amorphous InGaZnO<sub>4</sub> quenched at 270 K/ps, Ga atom (bonded to 5 O; to 4 O without the defect; 3.69 Å from the defect) at an O vacancy holding two H (charge 0; as two H on metals; the missing O was bonded to 1 In, 1 Ga and 2 Zn; nearest metals Ga at 1.9 Å, Zn at 2.1 Å, Zn at 3.1 Å, In at 3.3 Å and In at 3.4 Å) by HSE06 on r2SCAN geometries (remark: such values missed their lab check; a learned potential made the glass; includes a lasting rearrangement of the glass) → nuclear quadrupole coupling constant C_Q of ⁷¹Ga 11.6 MHz
α-quartz SiO2 [P3221], P on O's site, charge +1, spin 1, about C1 symmetry, nucleus: O with 2 Si at 1.59 to 1.64 Å, 3.09 Å from the atom with the most spin by DD-PBE0 on HSE06 geometries (remark: the ground state is unsure) → ¹⁷O isotropic hyperfine coupling constant -10.1 MHz, uniaxial hyperfine constant b of the oxygen-17 nucleus (A∥ = a + 2b) -3.30 MHz, ¹⁷O quadrupole coupling constant -5.35 MHz, N↑ − N↓ in the atom's Voronoi cell 0.042 electrons
NF<sub>3</sub> on a clean silicon (100) surface, p(2×2) reconstruction with asymmetric (buckled) dimers, coverage 0.85 per nm², reacted: split into N (on Si) and 3 × F (on Si), 3 F-N bonds opened by ωB97M-V//r2SCAN+rVV10 (remark: the same calculation in r2SCAN+rVV10 missed its lab check; other products may be lower) → adsorption energy with surface reaction, referenced to the gas-phase molecule (exothermic negative) -13.91 eV
bare Ru(0001) slab, surface Ru atom (bonded to H and 9 Ru, and to C of the adsorbate; 0.1 Å above the adsorbate-free surface's top heavy atom; one of 2 alike) beside reacted SiH3(NEt2) (split into C4H10NSi (on Ru) and 3 × H (on Ru)), adsorbate coverage of 0.99 per nm² by r2SCAN ΔSCF on r2SCAN+rVV10 geometries (remark: its lab check passed, but had no case like this; other products may be lower) → binding energy of the Ru 3d5/2 photoemission line (zero at the Fermi level, calibrated using one measured line) 279.80 eV, ΔE<sub>B</sub>(Ru 3d5/2) relative to the substrate line -0.19 eV, initial-state term of ΔE<sub>B</sub>(Ru 3d5/2) relative to the substrate line -0.16 eV, core-hole screening contribution to the Ru 3d5/2 BE shift relative to the substrate signal -0.03 eV